a-SiO2 surface at a free OH coverage of 1.4 per nm², one impact of a neutral 50 eV Ar atom, incident at 30° from the normal, on a line that passes 1.65 Å from O 0.6 Å below the top and 1.90 Å from Si 1.2 Å below the top, slab at 0 K, at the moment of the greatest force on the projectile / r2SCAN molecular dynamics (remark: one trajectory, not a mean; a learned potential made the glass) / projectile force F_proj 51.2 eV/Å / distance between the projectile and the nearest Si atom 1.48 Å / depth of the impinging particle referenced to the topmost atom of the host (positive downwards) 3.93 Å / instantaneous projectile kinetic energy 15.51 eV
reconstructed clean β-Si3N4(0001), one impact of a neutral 25 eV Ar atom, incident along the normal, aimed at a point 0.1 Å from the highest atom, which is N, on a line that passes 0.10 Å from N at the top and 1.47 Å from Si 0.6 Å below the top, slab at 0 K, at the moment of the greatest force on the projectile / r2SCAN molecular dynamics (remark: one trajectory, not a mean) / projectile force F_proj 21.7 eV/Å / distance between the projectile and the nearest N atom 1.64 Å / depth of the impinging particle referenced to the topmost atom of the host (positive downwards) -1.19 Å / instantaneous projectile kinetic energy 9.52 eV
pristine (-111) facet of m-HfO2, one impact of a neutral 50 eV Ar atom, incident at 55° from the normal, on a line that passes 1.49 Å from O 0.6 Å below the top and 0.70 Å from Hf 0.9 Å below the top, slab at 0 K, at the moment of the greatest force on the projectile / r2SCAN molecular dynamics (remark: one trajectory, not a mean) / projectile force F_proj 73.2 eV/Å / distance between the projectile and the nearest Hf atom 1.57 Å / depth of the impinging particle referenced to the topmost atom of the host (positive downwards) 0.15 Å / instantaneous projectile kinetic energy 18.97 eV
clean (100)-oriented copper surface, one impact of a neutral 25 eV Ar atom, incident along the normal, aimed at a point 0.1 Å from the highest Cu atom, on a line that passes 0.10 Å from Cu at the top and 1.69 Å from Cu 1.8 Å below the top, slab at 0 K, at the moment of the greatest force on the projectile / r2SCAN molecular dynamics (remark: one trajectory, not a mean) / projectile force F_proj 69.1 eV/Å / distance between the projectile and the nearest Cu atom 1.38 Å / depth of the impinging particle referenced to the topmost atom of the host (positive downwards) -1.29 Å / instantaneous projectile kinetic energy 5.29 eV
AlN(0001), with NH2 on three in four of the top Al atoms and NH3 on the rest, one impact of a neutral 50 eV Ar atom, incident along the normal, on a line that passes 0.88 Å from H 0.5 Å above the top and 0.77 Å from H 0.3 Å above the top, slab at 0 K, at the moment of the greatest force on the projectile / r2SCAN molecular dynamics (remark: one trajectory, not a mean) / projectile force F_proj 34.7 eV/Å / distance between the projectile and the nearest N atom 1.55 Å / depth of the impinging particle referenced to the topmost atom of the host (positive downwards) -1.33 Å / instantaneous projectile kinetic energy 31.21 eV
bare Si(100), with buckled dimers (p(2×2)), one impact of a neutral 25 eV Ne atom, incident along the normal, aimed at a point 0.1 Å from the highest Si atom, on a line that passes 0.10 Å from Si at the top and 1.82 Å from Si 1.4 Å below the top, slab at 0 K, at the moment of the greatest force on the projectile / r2SCAN molecular dynamics (remark: one trajectory, not a mean) / projectile force F_proj 50.6 eV/Å / distance between the projectile and the nearest Si atom 1.16 Å / instantaneous projectile kinetic energy 5.51 eV
bare amorphous InGaZnO4, one impact of a neutral 5 eV Cl atom, incident along the normal, aimed at a point 0.1 Å from the highest In atom, on a line that passes 1.69 Å from O at the top and 0.10 Å from In 1.2 Å below the top, slab at 0 K, at the moment of the greatest force on the projectile / r2SCAN molecular dynamics (remark: one trajectory, not a mean; a learned potential made the glass) / projectile force F_proj 18.1 eV/Å / distance between the projectile and the nearest In atom 1.88 Å / depth of the impinging particle referenced to the topmost atom of the host (positive downwards) -0.66 Å / instantaneous projectile kinetic energy 0.31 eV
GaN(0001) covered with ¾ Cl per top-layer Ga, one impact of a neutral 25 eV Kr atom, incident along the normal, on a line that passes 1.42 Å from Cl 1.8 Å above the top and 0.16 Å from Ga 0.1 Å below the top, slab at 0 K, at the moment of the greatest force on the projectile / r2SCAN molecular dynamics (remark: one trajectory, not a mean) / projectile force F_proj 17.2 eV/Å / distance between the projectile and the nearest Ga atom 1.88 Å / depth of the impinging particle referenced to the topmost atom of the host (positive downwards) -1.40 Å / instantaneous projectile kinetic energy 4.89 eV